{"compound": "GaAs (F-43m) with N on 3.12% of the As sites (6.9×10²⁰ cm⁻³)", "system": "periodic array of neutral dopants, at the undoped r2SCAN lattice, no spin-orbit coupling", "method": "TASK on r2SCAN geometries", "remark": "not checked against measurements", "host-core-aligned shift of the valence band maximum (VBM) with doping [eV]": -0.034, "retained spectral weight at the valence band maximum (VBM) [%]": 95, "N contribution to the valence band maximum [%]": 1.3, "dopant-induced CB edge shift (host-core reference) [eV]": -0.666, "Bloch character retained by the conduction band edge [%]": 52, "percentage contribution of nitrogen to the conduction band minimum (CBM) [%]": 5.9}
{"compound": "β-Ga₂O₃ (C2/m) with 8.33% Al occupancy of the Ga sublattice (N_Al = 3.2×10²¹ cm⁻³)", "system": "r2SCAN cell dimensions of the dopant-free crystal, periodic neutral dopants on 6-coordinate sites with O ligands, local point group m, spin-orbit effects excluded", "method": "HSE06 on r2SCAN geometries", "remark": "not checked against measurements; another form is close in energy, and other methods may prefer it", "host-core-aligned shift of the valence band maximum (VBM) with doping [eV]": 0.044, "retained spectral weight at the valence band maximum (VBM) [%]": 98, "Al contribution to the valence band maximum [%]": 0.1, "dopant-induced CB edge shift (host-core reference) [eV]": 0.093, "Bloch character retained by the conduction band edge [%]": 99, "percentage contribution of aluminum to the conduction band minimum (CBM) [%]": 2.1}
{"compound": "InAs (F-43m) with Ge on 3.12% of the In sites (5.6×10²⁰ cm⁻³)", "system": "periodic array of neutral dopants, at the undoped r2SCAN+rVV10 lattice, no spin-orbit coupling", "method": "TASK on r2SCAN geometries", "remark": "not checked against measurements", "host-core-aligned shift of the valence band maximum (VBM) with doping [eV]": -0.036, "retained spectral weight at the valence band maximum (VBM) [%]": 99, "Ge contribution to the valence band maximum [%]": 0.3, "dopant-induced CB edge shift (host-core reference) [eV]": -0.217, "Bloch character retained by the conduction band edge [%]": 86, "percentage contribution of germanium to the conduction band minimum (CBM) [%]": 6.0}
{"compound": "4H-SiC (P63mc) with a substitutional As concentration of 1.3×10²¹/cm³ (2.78% of Si lattice sites)", "system": "r2SCAN cell dimensions of the dopant-free crystal, periodic neutral dopants, k site 4-fold coordinated by C, local point group 3m, spin-orbit effects excluded", "method": "HSE06 on r2SCAN geometries", "remark": "not checked against measurements; another form is close in energy, and other methods may prefer it", "host-core-aligned shift of the valence band maximum (VBM) with doping [eV]": -0.042, "retained spectral weight at the valence band maximum (VBM) [%]": 99, "As contribution to the valence band maximum [%]": 0.4, "dopant-induced CB edge shift (host-core reference) [eV]": -0.092, "Bloch character retained by the conduction band edge [%]": 99, "percentage contribution of arsenic to the conduction band minimum (CBM) [%]": 3.4}
{"compound": "Si (Fd-3m) with Sn on 1.85% of the Si sites (9.2×10²⁰ cm⁻³)", "system": "periodic array of neutral dopants, at the undoped r2SCAN lattice, no spin-orbit coupling", "method": "HSE06 on r2SCAN geometries", "remark": "not checked against measurements", "host-core-aligned shift of the valence band maximum (VBM) with doping [eV]": 0.066, "retained spectral weight at the valence band maximum (VBM) [%]": 95, "Sn contribution to the valence band maximum [%]": 7.0, "dopant-induced CB edge shift (host-core reference) [eV]": 0.001, "Bloch character retained by the conduction band edge [%]": 99, "percentage contribution of tin to the conduction band minimum (CBM) [%]": 2.5}
{"compound": "F-43m InAs containing 5.6×10²⁰ cm⁻³ of Cd_In defects (3.12% of In sites)", "system": "periodic dopant array, charge state q = 0, cell fixed to the undoped r2SCAN+rVV10 lattice, no SOC", "method": "TASK on r2SCAN geometries", "remark": "not checked against measurements", "host-core-aligned shift of the valence band maximum (VBM) with doping [eV]": 0.073, "retained spectral weight at the valence band maximum (VBM) [%]": 98, "Cd contribution to the valence band maximum [%]": 1.9, "dopant-induced CB edge shift (host-core reference) [eV]": 0.074, "Bloch character retained by the conduction band edge [%]": 99, "percentage contribution of cadmium to the conduction band minimum (CBM) [%]": 1.2}
{"compound": "4H-SiC:Al (P63mc, 1.56% of Si sites, [Al] = 7.6×10²⁰ cm⁻³)", "system": "charge-neutral periodic doping, hexagonal site bonded to 4 carbon atoms, cell fixed to the undoped r2SCAN lattice, dopant site symmetry 3m, no spin-orbit interaction", "method": "HSE06 on r2SCAN geometries", "remark": "not checked against measurements; another form is close in energy, and other methods may prefer it", "host-core-aligned shift of the valence band maximum (VBM) with doping [eV]": 0.110, "retained spectral weight at the valence band maximum (VBM) [%]": 91, "Al contribution to the valence band maximum [%]": 1.6, "dopant-induced CB edge shift (host-core reference) [eV]": 0.041, "Bloch character retained by the conduction band edge [%]": 100, "percentage contribution of aluminum to the conduction band minimum (CBM) [%]": 0.5}
{"compound": "tetragonal SnO₂ (P42/mnm) doped with 5.7×10²⁰ cm⁻³ Si (2.08% of the Sn sites)", "system": "periodically repeated neutral dopants, lattice constants fixed at the undoped r2SCAN values, no SOC", "method": "LAK on r2SCAN geometries", "remark": "not checked against measurements", "host-core-aligned shift of the valence band maximum (VBM) with doping [eV]": 0.099, "retained spectral weight at the valence band maximum (VBM) [%]": 78, "Si contribution to the valence band maximum [%]": 0.0, "dopant-induced CB edge shift (host-core reference) [eV]": -0.031, "Bloch character retained by the conduction band edge [%]": 100, "percentage contribution of silicon to the conduction band minimum (CBM) [%]": 0.7}
{"compound": "F-43m GaAs containing 8.1×10²⁰ cm⁻³ of Ge_As defects (3.7% of As sites)", "system": "periodically repeated neutral dopants, lattice constants fixed at the undoped r2SCAN values, no SOC", "method": "TASK on r2SCAN geometries", "remark": "not checked against measurements", "host-core-aligned shift of the valence band maximum (VBM) with doping [eV]": 0.177, "retained spectral weight at the valence band maximum (VBM) [%]": 90, "Ge contribution to the valence band maximum [%]": 9.0, "dopant-induced CB edge shift (host-core reference) [eV]": 0.077, "Bloch character retained by the conduction band edge [%]": 95, "percentage contribution of germanium to the conduction band minimum (CBM) [%]": 0.6}
{"compound": "In₂O₃:F (Ia-3, 4.17% of O sites, [F] = 1.9×10²¹ cm⁻³)", "system": "periodically repeated neutral dopants, lattice constants fixed at the undoped r2SCAN values, no SOC", "method": "LAK on r2SCAN geometries", "remark": "not checked against measurements", "host-core-aligned shift of the valence band maximum (VBM) with doping [eV]": -0.050, "retained spectral weight at the valence band maximum (VBM) [%]": 96, "F contribution to the valence band maximum [%]": 0.1, "dopant-induced CB edge shift (host-core reference) [eV]": -0.126, "Bloch character retained by the conduction band edge [%]": 99, "percentage contribution of fluorine to the conduction band minimum (CBM) [%]": 0.7}
{"compound": "indium-doped silicon (Fd-3m) with a substitutional dopant concentration of 7.7×10²⁰ cm⁻³ (1.56 at.%)", "system": "periodically repeated neutral dopants, lattice constants fixed at the undoped r2SCAN values, no SOC", "method": "LAK on r2SCAN geometries", "remark": "not checked against measurements", "host-core-aligned shift of the valence band maximum (VBM) with doping [eV]": 0.222, "retained spectral weight at the valence band maximum (VBM) [%]": 81, "In contribution to the valence band maximum [%]": 9.7, "dopant-induced CB edge shift (host-core reference) [eV]": 0.052, "Bloch character retained by the conduction band edge [%]": 98, "percentage contribution of indium to the conduction band minimum (CBM) [%]": 1.4}
{"compound": "R3m-structured InGaZnO₄ with 7.7×10²⁰ Al atoms per cubic centimeter in place of 6.25% of its Ga atoms", "system": "non-SOC calculation, crystal with distinct Ga and Zn layers, ordered array of charge-neutral dopants, undoped lattice constants from r2SCAN", "method": "r²SCAN", "remark": "not checked against measurements", "host-core-aligned shift of the valence band maximum (VBM) with doping [eV]": -0.005, "retained spectral weight at the valence band maximum (VBM) [%]": 99, "Al contribution to the valence band maximum [%]": 0.0, "dopant-induced CB edge shift (host-core reference) [eV]": 0.028, "Bloch character retained by the conduction band edge [%]": 100, "percentage contribution of aluminum to the conduction band minimum (CBM) [%]": 0.5}